When In2HgCu2S5(010) (space group Cm, no. 8) (7.9 Å slab) is calculated with HSE, the electron affinity is 4.25 eV.
When ZrCuTlSe3(110) (space group Cmcm, no. 63) (11.0 Å slab) is calculated with HISS+SOC, the electron affinity is 3.91 eV.